First-principles data

Q: What does r²SCAN+rVV10 give for initially clean Al(111) after adsorption of 10.9 S atoms per nm² (surface area of 0.83 nm² per cell) (remark: a rebuilt layer, which a real surface needn't reach; from a provisional projection)?
A: The mean ICOHP of the intact back bonds to Al before the modification (surface Al bonded to 1 S of the added atoms) is -1.79 eV and the mean ICOHP of the intact back bonds to Al after the modification (surface Al bonded to 1 S of the added atoms) is -1.91 eV.